Calculated properties

A (100) slab of MnP-type NiSi [Pnma] (t_film = 7.7 Å) was studied in MACE-MPA-0 (machine-learned potential), where its E_surf equals 2.03 J m⁻².